Ba2TaO5 (space group #62)
functional: r2SCAN
calculated electronic band gap: 2.88 eV

BaCu2Ni2F12 (space group #201), (100)-oriented surface
functional: r2SCAN+U
remark: may be polar
surface energy per unit area: 0.58 J/m^2